compound, symmetry, case, theory, remark, result
KCoO2, "R-3m, #166", temperature: 300, Boltzmann equation in r²SCAN+U, -, "average κ_lat (r2SCAN+U, 300 K) 32.6 W/m·K"
manganese(IV) fluoride, "I41/a, #88", temperature: 300, Boltzmann equation in r²SCAN+U, without scattering by spins, "average κ_lat (r2SCAN+U, 300 K) 2.56 W/m·K; lattice thermal conductivity along the least conductive direction at 300 K (BTE, r2SCAN+U) 0.98 W/m·K"
La2CoGaO6, R-3, temperature: 300, Boltzmann equation in r²SCAN+U, -, "average κ_lat (r2SCAN+U, 300 K) 3.34 W/m·K"